bare Cu(111) surface versus a methylated amorphous SiO2 surface used to model SiOCH, with 2.8 Si-CH3 and 1.4 OH per nm², initial uptake of tricarbonyl(1,3-cyclohexadiene)ruthenium after the inhibitor bis(dimethylamino)dimethylsilane (100 Pa; a full layer wherever it stays), precursor supplied at 10 Pa
functional: transition-state theory on rev-vdW-DF2//r2SCAN+rVV10 (no better than guessing on published processes)
remark: this method missed its lab check on sticking probabilities; first steps on ideal surfaces, not a film's selectivity; one patch of a glass that a learned potential made; the limits are for a further step that takes 1 s or no time; the slab may have a lower form; this approach missed its lab check on selectivity; uptake on SiOCH may be too high
lower limit of log10 r_uptake(Cu(111)) − log10 r_uptake(SiOCH) at 150 °C: 18.8
lower limit of log10 r_uptake(Cu(111)) − log10 r_uptake(SiOCH) at 250 °C: 13.1
lower limit of log10 r_uptake(Cu(111)) − log10 r_uptake(SiOCH) at 350 °C: 9.2
upper estimate of log10 of the uptake rate on Cu(111) relative to SiOCH at 150 °C: 22.0
upper estimate of log10 of the uptake rate on Cu(111) relative to SiOCH at 250 °C: 18.7
upper estimate of log10 of the uptake rate on Cu(111) relative to SiOCH at 350 °C: 16.3